tetragonal Pd4S(100) on top of fcc Cu(110), coincidence cell 2 by r2SCAN+rVV10 -> separation work 3.56 J/m², shortest interfacial contact distance 2.43 Å, work function of Pd4S minus that of Cu 0.214 eV